First-principles data

formula & symmetry & method & remark & result & measured \\
\hline
ScAlO3 & R3 & SevenNet-l3i5 (machine-learned potential) & - & elastic constant C$_{44}$ 63.99 GPa; isotropic Poisson ratio (VRH) 0.265; polycrystalline P-wave velocity 8.637 km s⁻¹; S-wave velocity of the polycrystalline material 4.882 km s⁻¹; Debye temperature Θ$_{D}$ from the average sound velocity 735.0 K & ScAlO3 (Pnma): transverse speed of sound = 4.86 km/s (polycrystal, bulk density 4.15 g/cm3); ScAlO3 (perovskite, Pnma): longitudinal speed of sound = 10.08 km/s (isotropic aggregate) \\
MoSiC$_{2}$ & P6$_{3}$mc, No. 186 & LDA & doubtful: it includes the strain energy of another functional's geometry & ΔH$_{f}$ 0.3 eV atom⁻¹ & - \\